DFT results

(Ge2O)≡As in place of (Ge2O)≡Ge• near the GeO2/Ge(001) interface, 0.8 Å from interface 1 on the Ge side / HSE06 (remark: one site in one model) / net spin magnetic moment in charge state 0: 0.00 μ_B / length of the shortest bond formed by the As atom, with O, charge state 0: 1.758 angstrom / IAO atomic charge of As for the defect in charge state 0: 0.57 e
aqueous-phase Si–H scission by NH2O⁻ in the Si(SiH3)2F-H cluster model of Si, associative pathway, 3 additional explicit waters, etchant concentration 1 mol/L / r2SCAN-D4/SMD//B3LYP-D4 (remark: this method missed its lab check) / largest free energy barrier at 25 °C measured from the reactants or any preceding on- or off-pathway minimum: 64.9 kJ mol⁻¹ / log₁₀(k_TST/s⁻¹) per bond (25 °C, [etchant] = 1 M): 1.4
Mo2C [Pbcn], germanium diffusion by exchange with a vacancy, replacing molybdenum, paired with a molybdenum vacancy, axes a < c < b, rich limits from the pure elements or spontaneous vacancy formation, competing compounds not considered / r²SCAN (remark: this method missed its lab check; diffusion in real samples may be far faster) / activation energy of diffusion with equilibrium vacancies, Mo-rich: 4.81 eV / activation energy of diffusion with equilibrium vacancies, C-rich: 4.56 eV
beta-Si3N4 [P63/m], B on Si's site next to Ti on Si's site, charge 0, spin 1/2, about Cs symmetry, nucleus: N with 1 B at 1.57 Å and 2 Si at 1.73 Å, 2.55 Å from the atom with the most spin, mean of 2 alike / DD-PBE0 on HSE06 geometries / isotropic ¹⁴N hfcc: 4.30 MHz / axial part b of the ¹⁴N hyperfine interaction (A∥ = a_iso + 2b): 2.12 MHz / ¹⁴N quadrupole coupling constant e²qQ/h: -2.52 MHz / atomic spin population (Voronoi partitioning): 0.035 electrons
monoclinic HfO2 [P21/c], hydrogen–barium defect pair (H_i–Ba_Hf), spin-polarized, total moment 0 μB at charge state +1 and 1 μB at charge state 0 / DD-r2SCAN (remark: one charge is never the lowest (negative U); such values missed their lab check) / vertical emission energy for radiative electron capture at charge state +1: 0.64 eV
the reaction H2* → 2 H* on Mo(321) precovered with 3.6 N(CH3)2 per nm², 1.11 nm² cell / rev-vdW-DF2 / length of the breaking H-H bond at the TS: 1.09 angstrom / TS imaginary mode frequency with a frozen slab (absolute value): 794 1/cm / net Bader charge of the adsorbate at the transition state: -0.37 e
the aqueous reaction H3PO4 + Al(OH)2(NH2)(H2O) → NH3 + P(O)(OH)2(OAl(OH)2(H2O)), undissociated molecules at 1 mol/L in pure water, no explicit solvent / ωB97M-V/SMD//B3LYP-D4 (remark: checked against only a few measurements) / ΔrG(25 °C): -12.4 kJ mol⁻¹ / reaction electronic energy: -22.2 kJ mol⁻¹
H/Si(110) at a coverage of one H on every top-layer Si atom, etch step (*Si)(*SiH)2Si(OH) + H2O(g) + NH3(g) → (*SiH)2Si(OH)2 + *SiH + NH3(g) (H2O breaking the Si-Si back bond, with NH3 as the proton's relay), 1.25 nm² slab model / rev-vdW-DF2//r2SCAN+rVV10 (remark: not checked against measurements) / ΔE_ads of the co-adsorbed reactant pair (negative if favorable): -0.89 eV / ΔE_rxn with reactants and products at infinite separation: -0.44 eV / reaction energy before product desorption (relative to isolated reactants): -0.62 eV / energy required to desorb the volatile reaction product: 0.17 eV